DFT-PBEsol predicts that Cd5STe4 (Cm) has an atomic volume of 32.2 Å^3/atom.
HSEsol+SOC predicts that the (100) tetragonal K4OBr2 surface (I4/mmm) (12.8 Å film) (remark: doubtful: it includes the strain energy of another functional's geometry) has a surface energy σ of 0.20 J/m^2.
BEEF-vdW predicts that tantalum on the niobium site (Ta_Nb) in M-GdNbO4 (1 in 4) has a net μ_spin per cell of 28 μ_B and a largest local spin magnetic moment μ_spin of 6.760 μ_B.
hybrid DFT (HSE06) predicts that trigonal W2MoSe2Te4 (P3m1) has a computed largest eigenvalue gap in the neighborhood of the Fermi level of 0.650 eV and a computed E_LUMO − E_HOMO of 0.650 eV.
GAM predicts that chromium on the vanadium site (Cr_V) in tetragonal V2W (I4/mmm) (1 in 18) has a N(E) within ~0.4 eV of E_F of 1.176 states/eV per atom.
AM05 predicts that MoSi2-type Ti2Pd (I4/mmm) (remark: doubtful: it includes the strain energy of another functional's geometry) has a ΔH_f of -0.46 eV per atom.
AM05 predicts that neutral indium on the aluminum site (In_Al) (site 2 of 5) in monoclinic In2Al5As5Sb2 (Cm) (42-atom cell) has a computed largest eigenvalue gap in the neighborhood of the Fermi level of 0.224 eV and a computed E_LUMO − E_HOMO of 0.224 eV.
MS-PBEl predicts that tetragonal VW4Si3 (I4/mcm) has a N(E) within ~0.4 eV of E_F of 0.528 states/eV per atom.
hybrid DFT (HSE06) predicts that a slab cut parallel to the (110) plane of GdPtSi (about 7 Å thick, with Ni for the outermost Pt) has a magnetization M of 2.48 μ_B/atom.
DFT (LDA) predicts that neutral hydrogen at an interstitial site (H_i) in trigonal KLiRhF6 (P312) (27-atom cell) (remark: doubtful: the moment doesn't fit the electron count, so bands are partly filled on this k-mesh) has a net μ_spin per cell of 0.885 μ_B and a largest local spin magnetic moment μ_spin of 0.589 μ_B.
Measurements on undoped SiC (4H, P63mc) find a band gap of 3.26 eV (300 K). hybrid DFT (HSE06) predicts that Be substituting for Si (site 1 of 2) in 4H-SiC (P63mc) (1 in 36) has a computed largest eigenvalue gap in the neighborhood of the Fermi level of 2.802 eV and a computed E_LUMO − E_HOMO of 0.000 eV.
r2SCAN+rVV10 gives a neutral fluorine vacancy defect (Vac_F) (site 2 of 2) in tetragonal Ba2AgCuTe2F2 (P-4m2) (32-atom cell) a net μ_spin per cell of 1 μ_B and a largest local spin magnetic moment μ_spin of 0.036 μ_B.